Computed values

The etch step *TiI3 + *I → TiI4(g) (the Ti is an adatom, and takes I from the terrace) on Ti(0001) with 0.8 I per nm² on its terrace (1.19 nm² cell) was studied in r2SCAN+rVV10 (remark: r2SCAN+rVV10's magnetism here may be an artefact), where its Ti-I distance at the transition state (a bond that the reaction forms) equals 3.37 Å, its Ti-I distance at the transition state (a bond that the reaction breaks, shortest of 3) equals 2.79 Å, its Ti-I distance at the transition state (a bond that the reaction breaks, longest of 3) equals 3.70 Å and its lower bound on the transition state's imaginary frequency equals 50 cm-1.